First-principles data

the elementary step H2O* → OH* + H* on Br-covered Mo(110) with 6.2 preadsorbed Br atoms per nm² (1.12 nm² cell) was studied in harmonic transition-state theory on RPBE//rev-vdW-DF2, where its decadic logarithm of the forward rate coefficient in s⁻¹ at 200 °C equals 6.8, its decadic logarithm of the forward rate coefficient in s⁻¹ at 300 °C equals 7.8, its decadic logarithm of the forward rate coefficient in s⁻¹ at 400 °C equals 8.5 and its log10 of the backward rate constant in site⁻¹ s⁻¹ at 300 °C and unit coverages equals -0.4.

Within harmonic transition-state theory on r2SCAN+rVV10//rev-vdW-DF2, ligand dissociation AlH(acac)* → acac* + AlH* on the (0001) facet of Ru (acac: acetylacetonate) (remark: the same calculation in rev-vdW-DF2 missed its lab check on barriers) is found to have a decadic logarithm of the forward rate coefficient in s⁻¹ at 200 °C of -0.4, a decadic logarithm of the forward rate coefficient in s⁻¹ at 300 °C of 1.7, a decadic logarithm of the forward rate coefficient in s⁻¹ at 400 °C of 3.2 and a log10 of the backward rate constant in site⁻¹ s⁻¹ at 300 °C and unit coverages of 10.9.

Within harmonic transition-state theory on r2SCAN+rVV10//rev-vdW-DF2, the reaction CH2NC* → CH2* + CN* on Mo/N-terminated β-Mo2N(001) (remark: the same calculation in rev-vdW-DF2 missed its lab check on barriers; the program warned about an electronic state) is found to have a decadic logarithm of the forward rate coefficient in s⁻¹ at 200 °C of 1.4, a decadic logarithm of the forward rate coefficient in s⁻¹ at 300 °C of 3.6 and a decadic logarithm of the forward rate coefficient in s⁻¹ at 400 °C of 5.1.

Within harmonic transition-state theory on optB88-vdW//rev-vdW-DF2, the reaction Hhfac* → hfac* + H* on Rh(111) (Hhfac: hexafluoroacetylacetone (enol), hfac: hexafluoroacetylacetonate) (remark: the same calculation in rev-vdW-DF2 missed its lab check on barriers) is found to have a decadic logarithm of the forward rate coefficient in s⁻¹ at 200 °C of 5.5, a decadic logarithm of the forward rate coefficient in s⁻¹ at 300 °C of 6.9, a decadic logarithm of the forward rate coefficient in s⁻¹ at 400 °C of 7.9, a log10 of the backward rate constant in site⁻¹ s⁻¹ at 300 °C and unit coverages of 5.0 and a log₁₀ of the surface reaction probability per collision from the gas phase at 300 °C of 0.0.

the reaction CH2CCCHCH2CHC* → CCHCH2CHC* + CH2C* on Ir(111) was studied in harmonic transition-state theory on optB88-vdW//rev-vdW-DF2 (remark: the same calculation in rev-vdW-DF2 missed its lab check on barriers), where its decadic logarithm of the forward rate coefficient in s⁻¹ at 200 °C equals 4.9, its decadic logarithm of the forward rate coefficient in s⁻¹ at 300 °C equals 6.4, its decadic logarithm of the forward rate coefficient in s⁻¹ at 400 °C equals 7.5 and its log10 of the backward rate constant in site⁻¹ s⁻¹ at 300 °C and unit coverages equals -1.9.

RuHCl3* + H* → RuCl3* + H2* on Al-terminated RuAl(100) was studied in harmonic transition-state theory on r2SCAN+rVV10//rev-vdW-DF2 (remark: the same calculation in rev-vdW-DF2 missed its lab check on barriers; a stray imaginary mode, so a lower structure may lie near; a lower minimum lies just before the saddle; no saddle was found on the path), where its log₁₀(k1/s⁻¹), forward step, per site with θ = 1 for each adsorbed reactant, T = 200 °C equals 3.5, its log₁₀(k1/s⁻¹), forward step, per site with θ = 1 for each adsorbed reactant, T = 300 °C equals 6.0 and its log₁₀(k1/s⁻¹), forward step, per site with θ = 1 for each adsorbed reactant, T = 400 °C equals 7.8.

CH3C(O)CHCCH2(ads) → CH3CCHCCH2(ads) + O(ads) on Si-terminated PtSi(011) (axes b < a < c) was studied in harmonic transition-state theory on r2SCAN+rVV10//rev-vdW-DF2 (remark: the same calculation in rev-vdW-DF2 missed its lab check on barriers), where its decadic logarithm of the forward rate coefficient in s⁻¹ at 200 °C equals -1.9, its decadic logarithm of the forward rate coefficient in s⁻¹ at 300 °C equals 0.7, its decadic logarithm of the forward rate coefficient in s⁻¹ at 400 °C equals 2.5 and its log₁₀ of the surface reaction probability per collision from the gas phase at 300 °C equals 0.0.

the reaction CH2OH* → CHOH* + H* on Si/Ti-terminated Ti5Si3(0001) was studied in harmonic transition-state theory on rev-vdW-DF2 (remark: this method missed its lab check on barriers; the program warned about an electronic state; the barrier may be too low, as DFT didn't follow the whole path), where its decadic logarithm of the forward rate coefficient in s⁻¹ at 200 °C equals 4.1, its decadic logarithm of the forward rate coefficient in s⁻¹ at 300 °C equals 5.7, its decadic logarithm of the forward rate coefficient in s⁻¹ at 400 °C equals 6.9 and its log10 of the backward rate constant in site⁻¹ s⁻¹ at 300 °C and unit coverages equals -1.3.

Within harmonic transition-state theory on optB88-vdW//rev-vdW-DF2, the reaction CH2CN* → CH2* + CN* on Si-terminated IrSi(011) (axes b < a < c) (remark: the same calculation in rev-vdW-DF2 missed its lab check on barriers; the barrier may be far too high, as the path may not begin at the reactant's lowest pose) is found to have a decadic logarithm of the forward rate coefficient in s⁻¹ at 200 °C of -2.7, a decadic logarithm of the forward rate coefficient in s⁻¹ at 300 °C of 0.0, a decadic logarithm of the forward rate coefficient in s⁻¹ at 400 °C of 1.8 and a log10 of the backward rate constant in site⁻¹ s⁻¹ at 300 °C and unit coverages of 5.1.

the reaction AlCpCl2* → AlCpCl* + Cl* on Al/Sc-terminated Al3Sc(111) was studied in harmonic transition-state theory on rev-vdW-DF2 (remark: this method missed its lab check on barriers), where its decadic logarithm of the forward rate coefficient in s⁻¹ at 200 °C equals 11.3, its decadic logarithm of the forward rate coefficient in s⁻¹ at 300 °C equals 11.5, its decadic logarithm of the forward rate coefficient in s⁻¹ at 400 °C equals 11.7, its log10 of the backward rate constant in site⁻¹ s⁻¹ at 300 °C and unit coverages equals 10.3 and its log₁₀ of the surface reaction probability per collision from the gas phase at 300 °C equals 0.0.

Within harmonic transition-state theory on rev-vdW-DF2, the reaction CH3CH(CH3)NCCH3* → CH3CH(CH3)NCCH2* + H* on Al/Ni-terminated NiAl(110) (remark: this method missed its lab check on barriers) is found to have a decadic logarithm of the forward rate coefficient in s⁻¹ at 200 °C of 1.8, a decadic logarithm of the forward rate coefficient in s⁻¹ at 300 °C of 3.5, a decadic logarithm of the forward rate coefficient in s⁻¹ at 400 °C of 4.8 and a log10 of the backward rate constant in site⁻¹ s⁻¹ at 300 °C and unit coverages of 6.0.

the surface reaction SiBr3CH3_ads → SiBr3_ads + CH3_ads on C54 TiSi2(111), Si termination was studied in harmonic transition-state theory on RPBE//rev-vdW-DF2 (remark: the reactant is unbound in this method, so this means little), where its decadic logarithm of the forward rate coefficient in s⁻¹ at 200 °C equals -5.5, its decadic logarithm of the forward rate coefficient in s⁻¹ at 300 °C equals -2.2 and its decadic logarithm of the forward rate coefficient in s⁻¹ at 400 °C equals 0.1.

the splitting of adsorbed CH3C(CH)CH into adsorbed CH2C(CH)CH and one hydrogen adatom on the silicon-terminated (10-11) plane of hexagonal MoSi2 was studied in harmonic transition-state theory on optB88-vdW//rev-vdW-DF2 (remark: the same calculation in rev-vdW-DF2 missed its lab check on barriers), where its decadic logarithm of the forward rate coefficient in s⁻¹ at 200 °C equals 2.7, its decadic logarithm of the forward rate coefficient in s⁻¹ at 300 °C equals 4.4, its decadic logarithm of the forward rate coefficient in s⁻¹ at 400 °C equals 5.6 and its log10 of the backward rate constant in site⁻¹ s⁻¹ at 300 °C and unit coverages equals 6.5.

Within harmonic transition-state theory on rev-vdW-DF2, BO* + * → B* + O* on Si-terminated CoSi2(111), with * a surface site (remark: this method missed its lab check on barriers; only an estimate, as no saddle converged) is found to have a decadic logarithm of the forward rate coefficient in s⁻¹ at 200 °C of -8.5, a decadic logarithm of the forward rate coefficient in s⁻¹ at 300 °C of -5.1, a decadic logarithm of the forward rate coefficient in s⁻¹ at 400 °C of -2.7 and a log10 of the backward rate constant in site⁻¹ s⁻¹ at 300 °C and unit coverages of 9.6.

AlH(N(CH3)3)* → Al(N(CH3)3)* + H* on the Al/Rh-terminated RhAl(110) surface was studied in harmonic transition-state theory on optB88-vdW//rev-vdW-DF2 (remark: the same calculation in rev-vdW-DF2 missed its lab check on barriers), where its decadic logarithm of the forward rate coefficient in s⁻¹ at 200 °C equals 13.0, its decadic logarithm of the forward rate coefficient in s⁻¹ at 300 °C equals 13.1, its decadic logarithm of the forward rate coefficient in s⁻¹ at 400 °C equals 13.1 and its log10 of the backward rate constant in site⁻¹ s⁻¹ at 300 °C and unit coverages equals 11.2.

Within harmonic transition-state theory on r2SCAN+rVV10//rev-vdW-DF2, the reaction CHC(CH)OH* → CHCOH* + CH* on Ni(111) (remark: the same calculation in rev-vdW-DF2 missed its lab check on barriers; the barrier may be too low, as DFT didn't follow the whole path) is found to have a decadic logarithm of the forward rate coefficient in s⁻¹ at 200 °C of 4.6, a decadic logarithm of the forward rate coefficient in s⁻¹ at 300 °C of 6.0, a decadic logarithm of the forward rate coefficient in s⁻¹ at 400 °C of 7.1 and a log10 of the backward rate constant in site⁻¹ s⁻¹ at 300 °C and unit coverages of 5.3.